1. tetragonal Ti₂Na₂As₂O [I4/mmm]: DFT-r2SCAN net magnetization 0.00 μ_B/atom
2. Y2CoAl [P4/mmm]: DFT-r2SCAN mean atoms-in-molecules (AIM) basin volume for Y 16.8 Å^3, mean atoms-in-molecules (AIM) basin volume for Co 24.5 Å^3, mean atoms-in-molecules (AIM) basin volume for Al 29.0 Å^3
3. rhombohedral AlAg₂PdY₄ [R3̄m]: DFT-r2SCAN number of 3p electrons per aluminum atom in filled states 2.6, occupied Al 3p band centre relative to E_F -1.87 eV
4. Bi6UO12 [R-3]: DFT-r2SCAN formation energy per atom -1.74 eV/atom
5. hexagonal Pb₅P₃O₁₂F [P6₃/m]: DFT-r2SCAN bulk modulus B_0 73 GPa
6. YOsH5 [Cmcm]: DFT-HSE06 computed minimum direct band gap 2.62 eV, computed E_g (with SOC) 2.39 eV, computed minimum direct band gap with spin-orbit coupling 2.51 eV
7. monoclinic Pu₂NpLi₃S₆ [C2/m]: DFT-r2SCAN energy above the ground-state hull 18 meV/atom, crystal binding energy relative to isolated atoms 4.68 eV/atom, crystal density 6.00 g/cc
8. monoclinic C₁₀H₁₁BrO₃ [Cc]: r2SCAN+rVV10 number of 2p electrons per carbon atom in filled states 2.7, occupied C 2p band centre relative to the VBM -5.52 eV, number of 1s electrons per hydrogen atom in filled states 0.7, occupied H 1s band centre relative to the VBM -5.88 eV, number of 2p electrons per oxygen atom in filled states 4.2, occupied O 2p band centre relative to the VBM -4.87 eV
9. monoclinic GdTl₂P₂S₇ [C2/m]: r2SCAN+rVV10 b-axis hole mass m_h,b 0.64 m_0, hole effective mass at 3° from the a* axis 2.7 m_0, effective mass of holes at 3° to the c-axis 3.0 m_0
10. EuMnH5 [Pnma], 151Eu Mössbauer spectrum: DFT-r2SCAN Eu Mössbauer isomer shift with respect to EuF₃ -9.6 mm/s, signed quadrupole coupling constant (QCC) of Eu 6.06 mm/s, EFG tensor eigenvalue V_zz for Eu 4.82 ×10²¹ V/m², asymmetry parameter η of the Eu EFG tensor 0.29
11. monoclinic CeTl₂Cl₆ [P2₁/c]: r2SCAN+rVV10 mean atoms-in-molecules (AIM) basin volume for Tl 31.2 Å^3, mean atoms-in-molecules (AIM) basin volume for Ce 17.2 Å^3, mean atoms-in-molecules (AIM) basin volume for Cl 31.3 Å^3
12. AcVO4 [I41/amd]: DFT-r2SCAN EFG tensor eigenvalue V_zz for O 2.07 ×10²¹ V/m², asymmetry parameter η of the O EFG tensor 0.25, absolute value of eQV_zz/h at the oxygen nucleus 1.28 MHz, highest O NQR frequency 0.380 MHz
13. TaFeIr2 [P4/mmm]: DFT-r2SCAN largest on-site spin moment (sphere-integrated) 2.71 μB
14. monoclinic Nb₂SrCs₂O₇ [C2/m]: r2SCAN shifted to the HSE06 gap threshold energy for direct absorption of 1 per micrometer 4.27 eV, computed absorption onset energy minus bandgap 1.16 eV, threshold energy for direct absorption of 10 per micrometer 4.60 eV, absorption coefficient at 589 nm from direct transitions 0.00 per μm, ideal solar cell efficiency for a 0.5 μm thick absorber with direct absorption only 0.0 %
15. monoclinic UPb₂Tl₃S₆ [C2/m]: r2SCAN+rVV10 number of 6s electrons per thallium atom in filled states 1.9, occupied Tl 6s band centre relative to the VBM -4.08 eV, number of 6p electrons per thallium atom in filled states 0.9, number of 6s electrons per lead atom in filled states 1.9, occupied Pb 6s band centre relative to the VBM -6.56 eV, number of 6p electrons per lead atom in filled states 1.5
16. orthorhombic Al₂GaSc₈ [Immm]: DFT-r2SCAN mean atoms-in-molecules (AIM) basin volume for Sc 16.0 Å^3, mean atoms-in-molecules (AIM) basin volume for Ga 36.5 Å^3, mean atoms-in-molecules (AIM) basin volume for Al 38.2 Å^3
17. orthorhombic TiZr₅ [Amm2]: DFT-r2SCAN second-order elastic constant C44 41.4 GPa, second-order elastic constant C55 34.5 GPa, second-order elastic constant C66 34.4 GPa
18. triclinic Zr₂ON₂ [P1]: DFT-HSE06 computed E_g 2.79 eV
19. hexagonal In₂NiSc₆ [P6̄2m]: DFT-r2SCAN imaginary part of the interband dielectric function at 0.5 eV 30, imaginary part of the interband dielectric function at 0.75 eV 24, imaginary part of the interband dielectric function at 1 eV 27, imaginary part of the interband dielectric function at 1.25 eV 23, imaginary part of the interband dielectric function at 1.5 eV 18, imaginary part of the interband dielectric function at 2 eV 13
20. rhombohedral Au₆Ba₁₂N [R3̄]: DFT-r2SCAN Fermi-level DOS including spin-orbit effects 0.66 per eV per atom
21. tetragonal Rh₃RuY₂Si₄ [P4̄m2]: DFT-r2SCAN Y 4d partial density of states at the Fermi level per eV per Y atom 0.49, Ru 4d partial density of states at the Fermi level per eV per Ru atom 0.44, Rh 4d partial density of states at the Fermi level per eV per Rh atom 0.35, Si 3p partial density of states at the Fermi level per eV per Si atom 0.18
22. tetragonal Pd₃MnBa₂As₄ [P4̄m2]: DFT-r2SCAN bulk modulus B_0 77 GPa
23. Bi3O4At [P4/mmm]: DFT-r2SCAN formation energy per atom -1.17 eV/atom
24. tetragonal Pt₄Co [I4/mmm]: DFT-r2SCAN minimum Co–Pt interatomic distance 2.63 Å, d_NN(Pt–Pt) 2.73 Å
25. orthorhombic NiMg₂Ca [Cmcm]: DFT-r2SCAN density of electronic states at ε_F 0.64 per eV per atom
26. Zr6CoSn2 [P-62m]: DFT-r2SCAN EFG tensor eigenvalue V_zz for Co 9.05 ×10²¹ V/m², asymmetry parameter η of the Co EFG tensor 0.00, absolute value of eQV_zz/h at the cobalt nucleus 91.9 MHz, highest Co NQR frequency 19.7 MHz, EFG tensor eigenvalue V_zz for Sn 16.2 ×10²¹ V/m², asymmetry parameter η of the Sn EFG tensor 0.00
27. orthorhombic ordered Zr₀.₇₅Ti₀.₂₅Bi [Pmmn]: r2SCAN+rVV10 EFG tensor eigenvalue V_zz for Ti 0.55 ×10²¹ V/m², asymmetry parameter η of the Ti EFG tensor 0.25, absolute value of eQV_zz/h at the titanium nucleus 3.27 MHz, highest Ti NQR frequency 0.696 MHz
28. hexagonal Sc₄C₂BiAs [P6̄m2]: DFT-r2SCAN (remark: metallic, and in good metals electrons carry most of the heat) bulk-to-shear modulus ratio 2.08, longitudinal speed of sound 5.37 km/s, sound velocity v_T (shear mode) 2.91 km/s, Debye sound velocity v_D 3.25 km/s, T_Debye 371 K, glass limit of κ_lat 0.92 W/(m K)
29. triclinic C₁₂H₁₂Br₂CdN₂O₂ [P1̄]: r2SCAN+rVV10 effective mass of electrons at an angle of 6° to the crystallographic a axis 1.3 m_0, electron effective mass along a direction 16° from [011] 3.7 m_0, effective electron mass at 23° to the b* axis 9.1 m_0
30. monoclinic ZrNaRbO₃ [C2/c]: r2SCAN shifted to the HSE06 gap static index of refraction (electronic only) 1.75, electronic part of the relative permittivity (ε_el) 3.07, refractive index at 589 nm 1.78, long-wavelength Δn 0.082, birefringence at 589 nm 0.087, Abbe no. 42
31. tetragonal Ru₄YLaP₄ [P4/mmm]: DFT-r2SCAN average volume per atom 16.7 A^3/atom
32. tetragonal Co₄TiSc₃ [P4/mmm]: DFT-r2SCAN Sc 3d partial density of states at the Fermi level per eV per Sc atom 0.26, Ti 3d partial density of states at the Fermi level per eV per Ti atom 0.47, Co 3d partial density of states at the Fermi level per eV per Co atom 0.15